Calculated properties

| compound | space group | method | volume [Å³/atom] |
|---|---|---|---|
| Li2 Te7 | P-3m1 | r²SCAN+D4 | 29 |
| Ba1 F1 I1 Sn1 Te1 | P4/nmm | optB86b-vdW | 32 |
| Li1 Sc3 Zn4 | Im-3m | r²SCAN | 18 |
| Al1 Mg1 Pd2 | I4/mmm | r²SCAN | 15 |
| Au1 In2 Pd1 Rh1 | Cmmm | r²SCAN+rVV10 | 17 |
| N3 Sb2 Sc4 | P-3m1 | r²SCAN | 17 |
| Er2 Ru2 Sn1 | C2/c | r²SCAN | 21 |
| Cd4 Mg3 S7 | P63 | r²SCAN | 24 |